compound	symmetry	case	functional	remark	result
GeSb2Se4	R-3m	at 1 GPa	LDA	without LO-TO splitting	maximum zone-center phonon frequency (no LO-TO splitting) 213 cm-1
WMoTeS2Se	Pm	-	HSE06	-	calculated band gap E_g 1.29 eV